Calculated properties

Calculations on Ag2BaS2 (#164) with PET-OMAD-S (machine-learned potential) yield a K0 of 59 GPa. With PET-OMAD-S (machine-learned potential), we obtain for HgZnSn2As4 (I-4) an elastic modulus C44 of 33.55 GPa, a Poisson's ratio (Voigt–Reuss–Hill average) of 0.306, a speed of sound (longitudinal, polycrystalline) of 3.761 km s⁻¹, a shear sound speed (polycrystalline) of 1.989 km s⁻¹ and a θD^el of 222.0 K. With MACE-MPA-0 (machine-learned potential), we obtain for AlGaTaTi (#47) a heat of formation of -0.32 eV/atom. Calculations on Co4LuYCa2Ge4 (#12) with optB86b-vdW yield a density of states within about 0.4 eV of the Fermi energy of 0.780 states/eV per atom.